| Formula | Symmetry | System | Method | Remark | Defect–dislocation binding energy for q = 0, positive for attraction [eV] |
|---|---|---|---|---|---|
| gallium(III) arsenide | F$\bar{4}$3m | P substituting for As at an undissociated screw dislocation, Burgers vector 1/2⟨110⟩, line along ⟨110⟩, core structure: glide set, reconstructed with a double period, one defect per 16.0 Å of line | dielectric-dependent r2SCAN hybrid on r2SCAN geometries | the same calculation in r2SCAN missed its lab check in Si | 0.06 |